Calculated properties

crystal, space group, system, method, work function [eV]
BCoNi (110), "Fmmm, orthorhombic", 5.3 Å thick film, DFT (PBEsol), 4.86
AgCd, P-6m2, "(11-20) surface, 10.5 Å film", DFT (PBE), 4.16